DFT results

4H-CSi (P63mc), substitutional magnesium on the silicon site neighboring substitutional boron on the carbon site, on the hexagonal site of Si and the quasi-cubic site of C, net spin 1 μB at charge 0 and 0 μB at charge -1 / HSE06 (remark: one charge is never the lowest (negative U); such values missed their lab check) / lattice relaxation energy in charge state 0, starting from the relaxed structure of charge state -1 0.28 eV / Huang-Rhys parameter for charge state 0, from the relaxed geometry of charge state -1 4.3 / ħω_eff, charge state q = 0, along the 0/-1 configuration coordinate 55 meV / lattice relaxation energy in charge state -1, starting from the relaxed structure of charge state 0 0.36 eV / Huang-Rhys parameter for charge state -1, from the relaxed geometry of charge state 0 5.0 / ħω_eff, charge state q = -1, along the 0/-1 configuration coordinate 63 meV
monoclinic HfO2 (P21/c), interstitial W, net spin 1 μB at charge +3 and 0 μB at charge +2 / HISS (remark: such values missed their lab check) / lattice relaxation energy in charge state +3, starting from the relaxed structure of charge state +2 0.93 eV / Huang-Rhys parameter for charge state +3, from the relaxed geometry of charge state +2 26 / ħω_eff, charge state q = +3, along the +3/+2 configuration coordinate 29 meV / lattice relaxation energy in charge state +2, starting from the relaxed structure of charge state +3 0.90 eV / Huang-Rhys parameter for charge state +2, from the relaxed geometry of charge state +3 26 / ħω_eff, charge state q = +2, along the +3/+2 configuration coordinate 28 meV
α-Al2O3 (R-3c), interstitial Fe, net spin 3 μB at charge +1 and 2 μB at charge 0 / HSE06 (remark: such values missed their lab check) / lattice relaxation energy in charge state +1, starting from the relaxed structure of charge state 0 1.25 eV / Huang-Rhys parameter for charge state +1, from the relaxed geometry of charge state 0 15 / ħω_eff, charge state q = +1, along the +1/0 configuration coordinate 75 meV / lattice relaxation energy in charge state 0, starting from the relaxed structure of charge state +1 1.22 eV / Huang-Rhys parameter for charge state 0, from the relaxed geometry of charge state +1 15 / ħω_eff, charge state q = 0, along the +1/0 configuration coordinate 74 meV
beta-N4Si3, substitutional titanium on the silicon site neighboring substitutional magnesium on the silicon site, net spin 1 μB at charge +1 and 0 μB at charge 0 / HISS (remark: from an extrapolated curve; such values missed their lab check) / lattice relaxation energy in charge state +1, starting from the relaxed structure of charge state 0 0.91 eV / Huang-Rhys parameter for charge state +1, from the relaxed geometry of charge state 0 13
rutile SnO2 (P42/mnm), Fe on Sn's site, net spin 3 μB at charge +1 and 4 μB at charge 0 / DD-r2SCAN (remark: such values missed their lab check) / lattice relaxation energy in charge state +1, starting from the relaxed structure of charge state 0 0.73 eV / Huang-Rhys parameter for charge state +1, from the relaxed geometry of charge state 0 13 / ħω_eff, charge state q = +1, along the +1/0 configuration coordinate 45 meV / lattice relaxation energy in charge state 0, starting from the relaxed structure of charge state +1 0.90 eV / Huang-Rhys parameter for charge state 0, from the relaxed geometry of charge state +1 16 / ħω_eff, charge state q = 0, along the +1/0 configuration coordinate 52 meV
m-O2Zr, substitutional manganese on the zirconium site, net spin 4 μB at charge -1 and 5 μB at charge -2 / r2SCAN (remark: such values missed their lab check) / lattice relaxation energy in charge state -1, starting from the relaxed structure of charge state -2 1.23 eV / Huang-Rhys parameter for charge state -1, from the relaxed geometry of charge state -2 27 / ħω_eff, charge state q = -1, along the -1/-2 configuration coordinate 40 meV / lattice relaxation energy in charge state -2, starting from the relaxed structure of charge state -1 1.36 eV / Huang-Rhys parameter for charge state -2, from the relaxed geometry of charge state -1 35 / ħω_eff, charge state q = -2, along the -1/-2 configuration coordinate 34 meV
HfSiO4 (I41/amd), Sb on Hf's site, net spin 1 μB at charge -4 and 0 μB at charge -5 / HISS (remark: one charge is never the lowest (negative U); it has rearranged away from the named sites; an unsure charge correction; such values missed their lab check) / lattice relaxation energy in charge state -4, starting from the relaxed structure of charge state -5 1.31 eV / Huang-Rhys parameter for charge state -4, from the relaxed geometry of charge state -5 36 / ħω_eff, charge state q = -4, along the -4/-5 configuration coordinate 31 meV / lattice relaxation energy in charge state -5, starting from the relaxed structure of charge state -4 1.31 eV / Huang-Rhys parameter for charge state -5, from the relaxed geometry of charge state -4 36 / ħω_eff, charge state q = -5, along the -4/-5 configuration coordinate 31 meV
ZB AsGa, arsenic vacancy defect neighboring substitutional beryllium on the gallium site, net spin 1 μB at charge +1 and 0 μB at charge 0, in a metastable form at charge +1 and 0 / r2SCAN (remark: one charge is never the lowest (negative U); one charge would lose its carrier to a band; from an extrapolated curve; such values missed their lab check) / lattice relaxation energy in charge state +1, starting from the relaxed structure of charge state 0 0.60 eV
zinc-blende ZnS (F-43m), vacancy of S, net spin 1 μB at charge -1 and 0 μB at charge -2 / r2SCAN (remark: such values missed their lab check) / lattice relaxation energy in charge state -1, starting from the relaxed structure of charge state -2 0.51 eV / Huang-Rhys parameter for charge state -1, from the relaxed geometry of charge state -2 28 / ħω_eff, charge state q = -1, along the -1/-2 configuration coordinate 16 meV / lattice relaxation energy in charge state -2, starting from the relaxed structure of charge state -1 0.54 eV / Huang-Rhys parameter for charge state -2, from the relaxed geometry of charge state -1 25 / ħω_eff, charge state q = -2, along the -1/-2 configuration coordinate 20 meV
diamond cubic Si, substitutional selenium atom neighboring a substitutional sulfur atom, net spin 0 μB at charge +2 and 1 μB at charge +1 / HISS (remark: such values missed their lab check) / lattice relaxation energy in charge state +2, starting from the relaxed structure of charge state +1 0.02 eV / Huang-Rhys parameter for charge state +2, from the relaxed geometry of charge state +1 0.85 / ħω_eff, charge state q = +2, along the +2/+1 configuration coordinate 25 meV / lattice relaxation energy in charge state +1, starting from the relaxed structure of charge state +2 0.02 eV / Huang-Rhys parameter for charge state +1, from the relaxed geometry of charge state +2 0.82 / ħω_eff, charge state q = +1, along the +2/+1 configuration coordinate 25 meV
tetragonal SrTiO3 (I4/mcm), Cd on Ti's site, net spin 1 μB at charge -1 and 0 μB at charge -2 / DD-r2SCAN (remark: one charge is never the lowest (negative U); depends on the cell's size; may include a distortion of the host itself; from an extrapolated curve; such values missed their lab check) / lattice relaxation energy in charge state -1, starting from the relaxed structure of charge state -2 1.26 eV / Huang-Rhys parameter for charge state -1, from the relaxed geometry of charge state -2 46
cubic diamond (C), substitutional oxygen atom, net spin 1 μB at charge +1 and 0 μB at charge 0 / HISS (remark: the spin is unsure; may be a broken-symmetry spin state; such values missed their lab check) / lattice relaxation energy in charge state +1, starting from the relaxed structure of charge state 0 1.01 eV / Huang-Rhys parameter for charge state +1, from the relaxed geometry of charge state 0 12 / ħω_eff, charge state q = +1, along the +1/0 configuration coordinate 86 meV / lattice relaxation energy in charge state 0, starting from the relaxed structure of charge state +1 1.26 eV / Huang-Rhys parameter for charge state 0, from the relaxed geometry of charge state +1 16 / ħω_eff, charge state q = 0, along the +1/0 configuration coordinate 81 meV
monoclinic Ga2O3, substitutional molybdenum on the gallium site, on the Ga site with 4 O neighbours at a mean 1.84 Å, net spin 0 μB at charge +3 and 1 μB at charge +2, in a metastable form at charge +2 / r2SCAN (remark: such values missed their lab check) / lattice relaxation energy in charge state +3, starting from the relaxed structure of charge state +2 1.14 eV / Huang-Rhys parameter for charge state +3, from the relaxed geometry of charge state +2 41 / ħω_eff, charge state q = +3, along the +3/+2 configuration coordinate 23 meV / lattice relaxation energy in charge state +2, starting from the relaxed structure of charge state +3 1.19 eV / Huang-Rhys parameter for charge state +2, from the relaxed geometry of charge state +3 42 / ħω_eff, charge state q = +2, along the +3/+2 configuration coordinate 24 meV
zinc-blende SiGe (F-43m), P on Ge's site next to a vacancy of Si, an ordered alloy, net spin 0 μB at charge +1 and 1 μB at charge 0 / HSE06 (remark: such values missed their lab check) / lattice relaxation energy in charge state +1, starting from the relaxed structure of charge state 0 0.12 eV / Huang-Rhys parameter for charge state +1, from the relaxed geometry of charge state 0 9.5 / ħω_eff, charge state q = +1, along the +1/0 configuration coordinate 13 meV / lattice relaxation energy in charge state 0, starting from the relaxed structure of charge state +1 0.15 eV / Huang-Rhys parameter for charge state 0, from the relaxed geometry of charge state +1 11 / ħω_eff, charge state q = 0, along the +1/0 configuration coordinate 14 meV
B3 AlAs, substitutional oxygen on the arsenic site, net spin 1 μB at charge 0 and 0 μB at charge -1 / HISS (remark: such values missed their lab check) / lattice relaxation energy in charge state 0, starting from the relaxed structure of charge state -1 1.05 eV / lattice relaxation energy in charge state -1, starting from the relaxed structure of charge state 0 0.71 eV
cubic GaSb, substitutional nickel on the gallium site, net spin 2 μB at charge -1 and 1 μB at charge -2 / DD-r2SCAN (remark: such values missed their lab check) / lattice relaxation energy in charge state -1, starting from the relaxed structure of charge state -2 0.11 eV / Huang-Rhys parameter for charge state -1, from the relaxed geometry of charge state -2 10 / ħω_eff, charge state q = -1, along the -1/-2 configuration coordinate 10 meV / lattice relaxation energy in charge state -2, starting from the relaxed structure of charge state -1 0.10 eV / Huang-Rhys parameter for charge state -2, from the relaxed geometry of charge state -1 10 / ħω_eff, charge state q = -2, along the -1/-2 configuration coordinate 10 meV
zincblende GaP, substitutional lithium on the gallium site, net spin 1 μB at charge -1 and 0 μB at charge -2 / r2SCAN (remark: depends on the cell's size; such values missed their lab check) / lattice relaxation energy in charge state -1, starting from the relaxed structure of charge state -2 0.05 eV / Huang-Rhys parameter for charge state -1, from the relaxed geometry of charge state -2 2.3 / ħω_eff, charge state q = -1, along the -1/-2 configuration coordinate 17 meV / lattice relaxation energy in charge state -2, starting from the relaxed structure of charge state -1 0.08 eV / Huang-Rhys parameter for charge state -2, from the relaxed geometry of charge state -1 2.9 / ħω_eff, charge state q = -2, along the -1/-2 configuration coordinate 22 meV
alpha-quartz O2Si, substitutional phosphorus on the silicon site neighboring substitutional phosphorus on the silicon site, net spin 0 μB at charge +2 and 1 μB at charge +1 / r2SCAN (remark: one charge is never the lowest (negative U); the pair isn't bound at some charges; from an extrapolated curve; such values missed their lab check) / lattice relaxation energy in charge state +1, starting from the relaxed structure of charge state +2 3.85 eV
anatase TiO2 (I41/amd), Al on Ti's site, net spin 1 μB at charge 0 and 0 μB at charge -1 / HISS (remark: the same atoms are lower as another defect; such values missed their lab check) / lattice relaxation energy in charge state 0, starting from the relaxed structure of charge state -1 1.54 eV / Huang-Rhys parameter for charge state 0, from the relaxed geometry of charge state -1 31 / ħω_eff, charge state q = 0, along the 0/-1 configuration coordinate 45 meV / lattice relaxation energy in charge state -1, starting from the relaxed structure of charge state 0 1.77 eV / Huang-Rhys parameter for charge state -1, from the relaxed geometry of charge state 0 31 / ħω_eff, charge state q = -1, along the 0/-1 configuration coordinate 54 meV
bixbyite In2O3 (Ia-3), substitutional iridium on the indium site, on the In site with 6 O neighbours at a mean 2.18 Å, net spin 3 μB at charge +3 and 2 μB at charge +2 / HISS (remark: such values missed their lab check) / lattice relaxation energy in charge state +3, starting from the relaxed structure of charge state +2 0.79 eV / Huang-Rhys parameter for charge state +3, from the relaxed geometry of charge state +2 19 / ħω_eff, charge state q = +3, along the +3/+2 configuration coordinate 36 meV / lattice relaxation energy in charge state +2, starting from the relaxed structure of charge state +3 0.85 eV / Huang-Rhys parameter for charge state +2, from the relaxed geometry of charge state +3 19 / ħω_eff, charge state q = +2, along the +3/+2 configuration coordinate 39 meV
wurtzite AlN (P63mc), Ca on Al's site next to a vacancy of Al, net spin 2 μB at charge -2 and 1 μB at charge -3, in a metastable form at charge -2 / HSE06 (remark: the pair isn't bound at some charges; such values missed their lab check) / lattice relaxation energy in charge state -2, starting from the relaxed structure of charge state -3 0.64 eV / Huang-Rhys parameter for charge state -2, from the relaxed geometry of charge state -3 10 / ħω_eff, charge state q = -2, along the -2/-3 configuration coordinate 52 meV / lattice relaxation energy in charge state -3, starting from the relaxed structure of charge state -2 0.78 eV / Huang-Rhys parameter for charge state -3, from the relaxed geometry of charge state -2 12 / ħω_eff, charge state q = -3, along the -2/-3 configuration coordinate 56 meV
HfZrO4 (Pc), vacancy of O next to interstitial H, on the O site with 2 Hf + 1 Zr neighbours at a mean 2.11 Å, net spin 1 μB at charge +2 and 0 μB at charge +1, in a metastable form at charge +2 / DD-r2SCAN (remark: one charge is never the lowest (negative U); the pair isn't bound at some charges; such values missed their lab check) / lattice relaxation energy in charge state +2, starting from the relaxed structure of charge state +1 0.92 eV
GaInO4Zn (P2/m), zinc vacancy defect neighboring substitutional aluminum on the gallium site, with its cations ordered, net spin 0 μB at charge 0 and 1 μB at charge -1, in a metastable form at charge 0 / DD-r2SCAN (remark: one charge is never the lowest (negative U); may be a broken-symmetry spin state; such values missed their lab check) / lattice relaxation energy in charge state 0, starting from the relaxed structure of charge state -1 1.01 eV / lattice relaxation energy in charge state -1, starting from the relaxed structure of charge state 0 1.47 eV
diamond-cubic Ge (Fd-3m), C on Ge's site next to C on Ge's site, net spin 0 μB at charge 0 and 1 μB at charge -1 / r2SCAN (remark: the pair isn't bound at some charges; from an extrapolated curve; such values missed their lab check) / lattice relaxation energy in charge state 0, starting from the relaxed structure of charge state -1 0.39 eV / lattice relaxation energy in charge state -1, starting from the relaxed structure of charge state 0 0.69 eV